Q: What does r²SCAN+D4 give for a neutral Zn-on-Te antisite (next to 1 Be and 3 Zn) in BeTe2Zn (P3m1, #156) (vs. pure elements, 36 atoms/cell)?
A: The formation energy is 3.69 eV.

Q: What does r²SCAN give for a Bi atom occupying a Zn lattice site (site 1 of 2) in CdMgSe4Zn2 (P3m1, #156) (on 1 of 8 sublattice sites) (remark: doubtful: the moment doesn't fit the electron count, so bands are partly filled on this k-mesh)?
A: The calculated widest gap near the Fermi level is 0.834 eV and the calculated gap between filled and empty levels is 0.000 eV.